DFT results

## Fe3Ir5 intermetallic (space group Cmmm, orthorhombic), (221) slab
DFT (r2SCAN) results
remark: on (221), C next to Ir, O to Fe and Ir
CO2 dissociation barrier relative to the adsorbed molecule at the r2SCAN level: 0.13 eV
r2SCAN dissociative adsorption energy of CO2 (adjacent fragments): -1.86 eV